Within MACE-MPA-0 (machine-learned potential), TiSiC₂ in P3m1 is found to have an elastic modulus C44 of 50.28 GPa, a ν (Hill average) of 0.324, a polycrystalline longitudinal sound velocity of 8.523 km s⁻¹, a transverse wave speed cT in a polycrystalline solid of 4.351 km s⁻¹ and a Debye temperature (elastic) of 636.6 K.